Crystal & System & Functional & Remark & Core-level Hf 4f7/2 binding-energy shift (relative to the substrate's own line) [eV] & Initial-state part of the Hf 4f7/2 shift (relative to the substrate's own line) [eV] & Final-state (screening) part of the Hf 4f7/2 shift (relative to the substrate's own line) [eV] \\
\hline
clean (001) face of HfO2 in the monoclinic phase & surface Hf atom (bonded to 4 O and 2 H; 0.8 Å below the adsorbate-free surface's top heavy atom) beside reacted SiHMe3 (split into C3H9Si (on Hf and O) and H (on Hf)), coverage 0.95 per nm² & r2SCAN ΔSCF on r2SCAN+rVV10 geometries & its lab check passed, but had no case like this; the surface is metastable, as it has a lower form; other products may be lower; less sure for a transition metal in a compound & -0.02 & -0.12 & 0.10 \\